Task: estimate the DFT-PBEsol result for Ce2O2Cl5 (Cmmm).
Answer: density of states within about 0.2 eV of the Fermi energy 0.700 states/eV per atom

Q: What does DFT-PBEsol give for TiWRu3Co3 (No. 115)?
A: The density of states within about 0.2 eV of the Fermi energy is 1.055 states/eV per atom.

Q: What does PBEsol+SOC give for Hf5CoZn4 (P4/mmm)?
A: The density of states within about 0.2 eV of the Fermi energy is 0.498 states/eV per atom.

Task: estimate the DFT (LDA) result for W5V2 (I4/mmm).
Answer: density of states within about 0.2 eV of the Fermi energy 0.510 states/eV per atom

Q: What does DFT-PBEsol give for NiAl3 (No. 47) (-2.4% biaxial strain in the (010) plane, other dimensions held)?
A: The density of states within about 0.2 eV of the Fermi energy is 0.392 states/eV per atom, the Fermi velocity averaged over the Fermi surface is 7.390 10⁵ m/s, the strain energy is 14.46 meV per atom and the mean in-plane normal stress in the tension-positive convention is -7.412 GPa.

Task: estimate the DFT (LDA) result for Mg2Si3 (No. 58) (remark: doubtful).
Answer: density of states within about 0.2 eV of the Fermi energy 0.432 states/eV per atom

Task: estimate the DFT-HSE06 result for antiperovskite Sc3InN (Pm-3m) (at 6 GPa).
Answer: density of states within about 0.2 eV of the Fermi energy 0.356 states/eV per atom

Q: What does DFT-r2SCAN give for Zr3NO (No. 148)?
A: The density of states within about 0.2 eV of the Fermi energy is 0.460 states/eV per atom.